AuGeTeO6 (No. 5) by r2SCAN => cell volume per atom 12.3 Å^3/atom
Y7In3O2 (No. 65) by r2SCAN => cell volume per atom 22.8 Å^3/atom
Gd2Fe2I (P63/mmc) by r2SCAN => cell volume per atom 24.6 Å^3/atom
TiWMnCo3Ge3 (No. 31) by r2SCAN => cell volume per atom 14.4 Å^3/atom
TlCaF5·H2O (No. 8) by r2SCAN+rVV10 => cell volume per atom 12.2 Å^3/atom
LiCu2TaO4 (C2/c) by HSE06 => cell volume per atom 11.9 Å^3/atom
Cs4Sc15S18 (No. 148), spin-paired calculation by r2SCAN+rVV10 => cell volume per atom 24.1 Å^3/atom
KAl6O2N5 (P-4m2) by r2SCAN+rVV10 => cell volume per atom 11.1 Å^3/atom